{"compound": "monoclinic Rh₄Ni₃", "space_group": "Cm", "system": "at 7.5 GPa", "method": "r2SCAN", "mean atomic volume [Å3/atom]": 12.2}
{"compound": "InGaN2", "space_group": "Cmmm", "method": "PBEsol", "mean atomic volume [Å3/atom]": 11.5}